| Crystal | Space group | Case | Functional | Remark | Result |
|---|---|---|---|---|---|
| ScTiIr(101̄0) surface | P6̄2m | film 3.8 angstroms in thickness | LDA | - | work function 2.4 eV |
| Zn3STeSe | Cc | - | PET-MAD-S 1.6 (machine-learned potential) | - | formation energy -0.8 eV per atom |
| YScInN₃ | C2 | - | PBEsol | - | calculated widest gap near the Fermi level 1.454 eV; calculated gap between filled and empty levels 1.454 eV |
| Hf2WCr3 | R-3m | neutral Cr-on-Hf antisite, 24-atom cell, from the pure elements | PBEsol | - | formation energy 1.9 eV |
| double perovskite MgLa₂ZrO₆(010) surface | - | film 5.8 angstroms in thickness | MACE-MPA-0 (machine-learned potential) | - | surface energy 1.0 J/m² |
| Ag2Cu3 | P4/nmm | (101) surface, 11.3 Å film | PBEsol | - | work function 4.4 eV |
| Pb₆SnSe₂Te₅ | I4mm | Te-site As (As(Te)) (site 1 of 5), 20% As doping | LDA | doubtful | net spin moment of the cell 0.000 μB; largest spin moment on one atom 0.000 μB |
| Sr₂Ag₄GaSn₃ | C222 | Sr-site Ba (Ba(Sr)), 1-in-6 replacement | PBEsol | - | substitution energy -0.1 eV |
| Nb₂FeB₂ | P4/mbm | neutral Fe-on-Nb antisite (Fe(Nb)), 30-atom simulation cell | PBEsol | - | density of states within about 0.4 eV of the Fermi level 0.540 states/eV per atom; spin polarisation near the Fermi level 17.35 %; net spin moment of the cell 12.05 μB; largest spin moment on one atom 2.086 μB |
| CaAl2Si2-type BaMg₂As₂(112̄0) surface | - | film 13.4 angstroms in thickness | BLYP | - | electron affinity 2.5 eV |
| Mo₂WAl₃O₁₂ | C2/m | - | CHGNet 0.3.0 (machine-learned potential) | - | elastic Debye temperature 514.3 K |
| TeAsCl | - | isolated sheet | HSE12s | doubtful | electron affinity 3.4 eV |